DFT results

β-lithium vanadyl phosphate | r²SCAN+U and HSE06 | strongest infrared line wavenumber 991 cm⁻¹ | intensity of the strongest IR band 1747 km/mol | total infrared intensity 8359 km/mol | ωLO,max 1213 cm⁻¹
SrMn2CrF8 (space group Cmmm) | r²SCAN+U and HSE06 | strongest infrared line wavenumber 427 cm⁻¹ | intensity of the strongest IR band 554 km/mol | total infrared intensity 2864 km/mol | ωLO,max 529 cm⁻¹
rhombohedral Mn3Mg8O11 (space group R-3m) | r²SCAN+U (remark: without LO-TO splitting) | maximum zone-center phonon frequency (no LO-TO splitting) 689 cm⁻¹
rhombohedral strontium nitride hydride (space group R-3m), temperature: 300 K | r²SCAN | a-axis lattice thermal conductivity of a single 100 nm grain 6.1 W m⁻¹ K⁻¹ | grain-interior phonon thermal conductivity parallel to b at 100 nm grain size 6.1 W m⁻¹ K⁻¹ | lattice thermal conductivity κL of an individual 100 nm crystallite along the c axis 1.8 W m⁻¹ K⁻¹
triclinic VSrO3 (space group P-1), temperature: 600 K | r²SCAN+U | cubic anharmonic force as a percentage of the harmonic force at classical thermal displacements 22 | 100 × τ_4ph⁻¹/τ_total⁻¹ for heat-carrying modes 24 | percentage contribution of tunneling to thermal conductivity 30
tetragonal AlGaMgSe4 (space group I-4), hole transport | r²SCAN + spin-orbit coupling | 900 K Seebeck coefficient when doped to 1e+18 carriers per cubic centimeter 796 μV/K | 900 K Seebeck coefficient when doped to 1e+19 carriers per cubic centimeter 598 μV/K | 900 K Seebeck coefficient when doped to 1e+20 carriers per cubic centimeter 400 μV/K | 900 K Seebeck coefficient when doped to 1e+21 carriers per cubic centimeter 209 μV/K
PdGa5 (space group I4/mcm) | r²SCAN | phonon contribution to the Helmholtz free energy (T = 50 K) 22 meV per atom | phonon contribution to the Helmholtz free energy (T = 100 K) 16 meV per atom | phonon contribution to the Helmholtz free energy (T = 200 K) -10 meV per atom | phonon contribution to the Helmholtz free energy (T = 298 K) -47 meV per atom | phonon contribution to the Helmholtz free energy (T = 600 K) -204 meV per atom | phonon contribution to the Helmholtz free energy (T = 1000 K) -473 meV per atom
trirutile WNbLiO6, hole transport | r²SCAN + spin-orbit coupling | maximum PF/τ at 300 K 6.0 ×10¹⁰ W/(m K² s) | maximum PF/τ at 600 K 12 ×10¹⁰ W/(m K² s) | maximum PF/τ at 900 K 18 ×10¹⁰ W/(m K² s)
trigonal PtLaSbO6 (space group P312), hole transport | HSE06 + spin-orbit coupling (remark: The holes are so heavy that they may hop rather than move in bands, which the calculation assumes) | 900 K Seebeck coefficient when doped to 1e+18 carriers per cubic centimeter 856 μV/K | 900 K Seebeck coefficient when doped to 1e+19 carriers per cubic centimeter 657 μV/K | 900 K Seebeck coefficient when doped to 1e+20 carriers per cubic centimeter 459 μV/K | 900 K Seebeck coefficient when doped to 1e+21 carriers per cubic centimeter 258 μV/K
rhombohedral AlZnSbTe (space group R3m) | r²SCAN + spin-orbit coupling | intrinsic Seebeck coefficient at 900 K with DOS scattering -597 μV/K
rhombohedral PtMnF6 (space group R-3), temperature: 300 K | r²SCAN+U | κph 6.4 W m⁻¹ K⁻¹ | phonon thermal conductivity of the isotopically pure crystal 6.4 W m⁻¹ K⁻¹ | lattice thermal conductivity at a grain size of 100 nm 4.9 W m⁻¹ K⁻¹ | lattice thermal diffusivity 2.5 mm²/s | CV 2.60 MJ/(m³ K) | heat-capacity-weighted anharmonic linewidth-to-frequency ratio in percent 3.0
hexagonal InFeO3, temperature: 300 K | r²SCAN+U | cubic anharmonic force as a percentage of the harmonic force at classical thermal displacements 15 | 100 × τ_4ph⁻¹/τ_total⁻¹ for heat-carrying modes 3 | percentage contribution of tunneling to thermal conductivity 1